Formula & Space group & Case & Functional & Remark & Result \\
\hline
CoNi2Ga3 & P4/mmm & (110) surface, 8.0 Å film & hybrid DFT (HSE06) & - & mean density of states in a window of roughly ±0.2 eV centred on E_F 0.266 states/eV per atom \\
Y5Pd4In & P4/mmm & (110) face, 9.9 Å thick & HSE12s & doubtful & mean density of states in a window of roughly ±0.2 eV centred on E_F 0.613 states/eV per atom \\
MoRh3Zn2 & P4/mmm & (101) face, 10.9 Å thick & WC & - & mean density of states in a window of roughly ±0.2 eV centred on E_F 0.737 states/eV per atom \\
L21 CeCu2In & - & (110) face, 4.7 Å thick & LDA+SOC & - & mean density of states in a window of roughly ±0.2 eV centred on E_F 3.019 states/eV per atom; largest on-site spin moment 0.728 μB; largest magnitude of the atomic orbital moment μ_L 1.066 μB \\
LaRh4Sn6 & I-42m & (001) surface, 14.4 Å film & HSEsol & - & mean density of states in a window of roughly ±0.2 eV centred on E_F 0.419 states/eV per atom \\
Cu4Al & I4/m & - & hybrid DFT (HSE06) & - & mean density of states in a window of roughly ±0.2 eV centred on E_F 0.228 states/eV per atom \\
Pd5Cu2Sb & I4/mmm & (100) face, 10.1 Å thick & hybrid DFT (HSE06) & - & mean density of states in a window of roughly ±0.2 eV centred on E_F 0.283 states/eV per atom \\
ReO3 & P6/mmm & - & DFT-PBEsol & - & mean density of states in a window of roughly ±0.2 eV centred on E_F 0.195 states/eV per atom; average electron speed at the Fermi level 7.513 10⁵ m/s \\